Computed values

## Mo2Se3Te in C2/m, sheet, 1 layer
OFR2 results
remark: doubtful: it includes the strain energy of another functional's geometry
energy of formation: -0.59 eV per atom

## AlIn3N6Sc2 in P31m
WC results
remark: doubtful: it includes the strain energy of another functional's geometry
energy of formation: -0.82 eV per atom

## InPdU in P-62m
HSE06 results
remark: doubtful: it includes the strain energy of another functional's geometry
energy of formation: -0.71 eV per atom

## Nb2Mn3Ge in P63/mmc
PET-OMat-S (machine-learned potential) results
energy of formation: -0.31 eV per atom

## Mo5TaV4 in P4/mmm
PET-MAD-S 1.6 (machine-learned potential) results
energy of formation: -0.13 eV per atom

## CuPdTa10 in P-1
HSE06 results
energy of formation: -0.04 eV per atom

## ScZrSe in P4/nmm
r2SCAN results
energy of formation: -1.17 eV per atom

## LiMgPd9W in I4/mmm
PBEsol results
energy of formation: -0.28 eV per atom